{"formula": "reaction PtF3(g) + e⁻ → PtF2⁺(g) + F(g) + 2e⁻", "xc": "CCSD(T)//ωB97X-D3(BJ)", "remark": "not checked against measurements", "0 K thermochemical threshold energy [eV]": 13.72}
{"formula": "dissociative ionization of gaseous Au(N2) to Au + N2⁺ + 2 e⁻ by electron impact", "xc": "r2SCAN-D4//ωB97X-D3(BJ)", "remark": "not checked against measurements", "0 K thermochemical threshold energy [eV]": 15.60}
{"formula": "the gas-phase dissociative electron attachment e⁻ + SiHCl2I → SiCl2I⁻ + H", "xc": "B2GP-PLYP-D3(BJ)//ωB97X-D3(BJ)", "remark": "not checked against measurements", "0 K thermochemical threshold energy [eV]": 0.67}
{"formula": "gas-phase dissociative ionization e⁻ + MoF5(NHtBu) → MoF5 + NHtBu⁺ (rearranged) + 2 e⁻", "xc": "ωB97M-V//ωB97X-D3(BJ)", "remark": "not checked against measurements", "0 K thermochemical threshold energy [eV]": 6.90}
{"formula": "gas-phase dissociative ionization e⁻ + Ge(vinyl)2 → Ge(vinyl) + C2H3⁺ + 2 e⁻", "xc": "r2SCAN-D4//ωB97X-D3(BJ)", "remark": "not checked against measurements", "0 K thermochemical threshold energy [eV]": 11.76}
{"formula": "gas-phase ion-pair formation e⁻ + Ga(vinyl) → Ga⁺ + C2H3⁻ + e⁻", "xc": "r2SCAN-D4//ωB97X-D3(BJ)", "remark": "not checked against measurements", "0 K thermochemical threshold energy [eV]": 8.55}
{"formula": "gas-phase dissociative ionization e⁻ + Si(OH)2(OEt) → Si(OH)(OEt)⁺ + OH + 2 e⁻", "xc": "CCSD(T)//ωB97X-D3(BJ)", "remark": "not checked against measurements", "0 K thermochemical threshold energy [eV]": 12.10}
{"formula": "the gas-phase ion-pair formation e⁻ + AlMe2(OCH2CF3) → AlMe2⁺ + OCH2CF3⁻ + e⁻", "xc": "B2GP-PLYP-D3(BJ)//ωB97X-D3(BJ)", "remark": "not checked against measurements", "0 K thermochemical threshold energy [eV]": 8.83}